First-principles data

According to DD-PBE0 on HSE06 geometries, a vacancy of Ge next to interstitial H in diamond-cubic Ge (space group Fd-3m) (at the measured lattice, charge -2, spin 1/2, about Cs symmetry, nucleus: H with 1 Ge at 1.55 Å, part of the defect, 2.64 Å from the atom with the most spin) (remark: probably depends on the cell's size; sensitive to the k-mesh) has an isotropic ¹H hyperfine coupling a of -1.03 MHz, an axial ¹H hyperfine coupling b (A∥ = a + 2b) of -1.24 MHz and a net spin on the atom (in its Voronoi cell) of 0.021 electrons.
According to DFT-r2SCAN, Y migration by the vacancy mechanism in NbC (space group Fm-3m) (on Nb's site, paired with a vacancy of Nb) has a Bader charge of Y (in the lowest state) of 1.73 e, a magnetic moment of Y (in the lowest state) of 0 μB, a relaxation volume (in the lowest state) of 4.0 Å³ and a shortest Y-C distance (in the lowest state) of 2.34 Å.
At the ωB97M-V/SMD//B3LYP-D4 level, Si-Si bond oxidation in an aqueous medium with HO2⁻ as the oxidant (silicon represented by a SiH2(SiH3)-SiH3 cluster) (no further explicit waters, etchant at 1 mol/L, an alternative to the lowest path found, multistep oxidation) (remark: this method missed its lab check; rough, as a constrained structure stands in for a saddle; with so few waters the barrier may be far off) shows a Gibbs energy barrier at 25 °C (largest rise from the reactants or any minimum reached first) of 32.3 kJ/mol.
At the PBE0-D3(BJ)/SMD//B3LYP-D4 level, the aqueous cleavage of the Al-As bond of Al(OH)2(H2O)-AsH2 (a cluster model of AlAs) by HF (3 further explicit waters, etchant at 1 mol/L, a path on which the metal first binds the new group) (remark: this method missed its lab check; the metal has fewer neighbors than in many solids, so may react far more easily than its film; the metal may hold too few waters; ωB97M-V's barriers on metals are below measured ones) shows a Gibbs energy barrier at 25 °C (largest rise from the reactants or any minimum reached first) of 44.0 kJ/mol and a log10 of the Eyring rate per bond in s⁻¹ (25 °C, 1 mol/L of etchant) of 5.1.
According to DFT-PBEsol, the band of the symmetric Si-Cl stretch of Cl bonded to Si (mixed with the Si-Si stretch of Si bonded to three Cl and Si; motion of the slab's own bonds; one mode per cell) at the reacting site after the step Si-H* + SiCl4 → Si-SiCl3* + HCl on dimerized Si(100) slab (2×1 reconstruction, one terminal H per dimer atom) (A_cell = 1.2 nm²) (remark: not checked against measurements; the product may have lower forms; less sure, as it couples to atoms that were held; rough, from few k-points) has an infrared intensity (per cell, summed over both in-plane directions) of 3.0 km/mol.
According to DFT-r2SCAN, argon trapped by the carbon vacancy in WC (tungsten monocarbide) (space group P-6m2, No. 187) (Ar coordinated by 6 W and 8 C) has a vibrational energy ħω of Ar in the fixed host (lowest of three modes) of 44 meV, a vibrational energy ħω of Ar in the fixed host (middle of three modes) of 44 meV and a vibrational energy ħω of Ar in the fixed host (highest of three modes) of 49 meV.
According to r2SCAN with HSE06 band edges, Ag on the Li site in LiNbO3-type lithium metatantalate (each chemical potential set to the energy per atom of the pure element) (remark: not checked against measurements) has a formation energy with Fermi level in mid gap of 4.27 eV and a most stable charge with Fermi level in mid gap of 0.00 e.
According to rev-vdW-DF2, the reaction H2* → 2 H* on Si-terminated MnP-type RhSi(011) (axes b < a < c) precovered with 8.8 Cl per nm² (1.58 nm² cell) (remark: not checked against measurements) has a reaction energy (each species adsorbed separately) of -0.56 eV.
At the r2SCAN with a full core hole level, an O atom (of a hydroxyl; neighbours Ga at 1.89 Å (which has 4 O), Zn at 2.15 Å (4 O), Zn at 2.15 Å (5 O); H at 0.977 Å; 0.98 Å from the defect) at interstitial H (charge +1; as a hydroxyl; nearest metals Ga at 2.3 Å, Zn at 2.6 Å, Zn at 2.6 Å, Ga at 3.1 Å and Zn at 3.1 Å) in amorphous gallium zinc oxide with an atomic Ga:Zn ratio of 2:1 (remark: such values missed their lab check; a learned potential made the glass) shows a shift of the onset of the O K-edge absorption (relative to the same atom without the defect) of 1.95 eV and a shift of the centroid of the O K-edge absorption (relative to the same atom without the defect) of 0.55 eV.
According to DFT-HSE06, Mg on Hf's site next to Nb on Hf's site in monoclinic HfO2 (space group P21/c) (charge 0, spin 1/2, about C1 symmetry, nucleus: Mg with 6 O at 2.10 to 2.23 Å, part of the defect, 2.17 Å from the atom with the most spin) (remark: this charge is never the stable one) has a quadrupole coupling eQVzz/h of ²⁵Mg of -5.16 MHz, a field-gradient asymmetry η of 0.65, a net spin on the atom (in its Voronoi cell) of -0.003 electrons, a net s spin on the atom (in its PAW sphere) of -0.001 electrons and a net p spin on the atom (in its PAW sphere) of -0.001 electrons.
According to r2SCAN+rVV10, one N2 molecule in TiSi2O6 (amorphous) (at one cell's bottleneck, in a ring of 2 Ti, 4 Si and 6 O atoms, centred 1.89 Å from the nearest atom of the undisturbed glass, closest contact N to O 2.52 Å) (remark: a learned potential made the glass) has a length of the hop over the barrier of 5.9 Å, a largest net move of an atom of the glass in the hop over the barrier of 0.5 Å, a barrier of that single hop from its shallower side (at coarser settings) of 0.30 eV and a barrier of that single hop from its deeper side (at coarser settings) of 1.28 eV.
At the rev-vdW-DF2 level, the transition state for diffusion of B into the Si/Ti-terminated C54-TiSi2(131) surface (axes a < b < c, 1.4 B atoms/nm², between its most stable site on the surface and that up to 2.15 Å deep) (remark: the saddle leads to a state with a displaced host atom) shows a largest displacement of a host atom of 1.27 Å and a strain energy of the host lattice of 0.98 eV.
According to DFT-r2SCAN, a Ga atom (bonded to 6 O; 3.78 Å from the defect) at interstitial H (charge -1; as a hydroxyl; nearest metals Ga at 2.3 Å, Ga at 2.4 Å, Ga at 2.6 Å, Zn at 2.7 Å and Ga at 3.1 Å) in amorphous gallium zinc oxide with an atomic Ga:Zn ratio of 5:1 (remark: not checked against measurements; a learned potential made the glass; metals trap two of the electrons; without the cell's charged background, about 0.2 eV higher per unit of positive charge; with the core hole its sign may differ) has an initial-state Ga 1s binding-energy shift (relative to its element's mean in the defect-free film) of -0.04 eV and an initial-state Ga 1s binding-energy shift (relative to the same atom without the defect) of -0.05 eV.
According to r2SCAN+rVV10, Y-doped tetragonal (P42/nmc) ZrO2 with Y on 12.5% of cation sites and compensating vacancies on 3.12% of O sites (in-plane lattice fixed to the polar phase's (001) plane at 0% biaxial strain, most stable orientation of this phase, one Zr28Y4O62 special quasirandom structure) (remark: the tetragonal cell is distorted, and is tetragonal only on average) has a volume per cation site of 34.44 Å³ and a mean in-plane stress (positive if tensile) of 3.2 GPa.
According to DFT-PBEsol, Ti:HfO2 in the antipolar Pbca phase, 6.25 cation% Ti (in-plane lattice fixed to the polar phase's (001) plane at +2% biaxial strain, most stable orientation of this phase, one Hf30Ti2O64 special quasirandom structure) (remark: not checked against measurements) has an energy relative to the polar Pca21 film of -16.6 meV per formula unit.
According to r2SCAN+rVV10, a shorted capacitor of polar (Pca21) Hf0.5Zr0.5O2 (001) between Ta-ended TaN(111) electrodes (8 cation planes thick, ordered alloy, rock-salt TaN strained to fit the film, abrupt single-domain model, polarization counted from cubic fluorite, with 1/2 F added for each outermost cation at its top interface, polarized toward the top interface, at the interface that the polarization points away from) (remark: not checked against measurements; an electrode reconstructed) has an areal density of contacts from the film's Hf to the electrode's Ta of 13.9 per nm², a shortest length of contacts from the film's Hf to the electrode's Ta of 2.94 Å and a mean length of contacts from the film's Hf to the electrode's Ta of 3.52 Å.
At the DFT-r2SCAN level, a Ga atom (bonded to 5 O; to 4 O without the defect; 2.67 Å from the defect) at an O vacancy (charge +2; the missing O was bonded to 1 In, 2 Ga and 1 Zn; nearest metals In at 2.3 Å, Zn at 2.4 Å, Ga at 2.6 Å, Ga at 2.7 Å and Ga at 3.1 Å) in amorphous In-Ga-Zn oxide (In:Ga:Zn = 3:2:1) (remark: such values missed their lab check; a learned potential made the glass) shows a quadrupole coupling C_Q of ⁷¹Ga of 20.5 MHz and a field-gradient asymmetry η of 0.85.
At the HISS level, C on O's site with added F near the interface of amorphous HfO2 on amorphous InGaZnO4 (0.9 Å into the amorphous InGaZnO4 from interface 1) (remark: one site in one model; includes a wider rearrangement of the stack; an unsure charge correction; not checked against measurements) shows a binding energy (positive if bound) relative to a free F atom (charge +3 before and after) of 5.07 eV and a binding energy (positive if bound) relative to a free F atom (Fermi level at the CBM of amorphous InGaZnO4) of 4.07 eV.
At the r2SCAN+rVV10 level, perovskite-type BaZrO3 in which cadmium replaces 1 of the barium atoms in 8 formula units (zero-stress equilibrium, Pm structure) (remark: not checked against measurements) shows a largest displacement of O from its ideal site of 0.54 Å.
According to optB86b-vdW on r2SCAN geometries, Ca migration by the vacancy mechanism in MoC (space group P-6m2) (on Mo's site, paired with a vacancy of Mo, rich limits set by the pure elements or spontaneous vacancies, ignoring other compounds) (remark: the same calculation in r2SCAN missed its lab check; diffusion in real samples may be far faster) has an activation energy of diffusion with equilibrium vacancies (Mo-rich) of 8.47 eV and an activation energy of diffusion with equilibrium vacancies (C-rich) of 8.02 eV.
According to RPBE on r2SCAN geometries, vacancy-mediated Cu diffusion in TiSi (titanium monosilicide) (space group Pnma, No. 62) (substituting for Si, with an Si vacancy partner, cell setting b < c < a) (remark: the same calculation in r2SCAN missed its lab check; an upper bound) has an activation energy of diffusion at a fixed vacancy concentration of 2.77 eV.
At the TASK level, an interstitial H atom near the interface of Al2O3 with Al0.25Ga0.75N(0001) (amorphous Al2O3 side of interface 2, 4.6 Å in, Al0.25Ga0.75N N face (000-1), bonds to 1 O when q = +1, to 2 Al when q = -1) (remark: one site in one model; shallow levels aren't counted; its depth differs with its charge) shows a stable charge with the Fermi level at the VBM of Al0.25Ga0.75N of 1 e and a stable charge with the Fermi level at the CBM of Al0.25Ga0.75N of -1 e.
According to r2SCAN+rVV10//rev-vdW-DF2, the reaction Hf(N(CH3)2)2(NH3)(Cp)* → Hf(N(CH3)2)2(Cp)* + NH3* on Hf/N-terminated HfN(100) (remark: this method puts whole depositions too far uphill) has a reaction energy (each species adsorbed separately) of -0.76 eV.
According to DLPNO-CCSD(T)/CBS//B3LYP-D4 plus ωB97M-V/SMD solvation, the scission of the Si-N bond of SiF3-NHSiH3 (a Si3N4 model cluster) by HF2⁻ in aqueous solution (extra explicit waters: 2, etchant: 1 M, mechanism: associative) (remark: this method missed its lab check; the change with temperature is unreliable; a deeper minimum may come first, from which it would be higher; ωB97M-V's Si-N barriers are far below those from measured etch rates) has a log10 of the Eyring rate per bond in s⁻¹ (80 °C, 1 mol/L of etchant) of 7.9.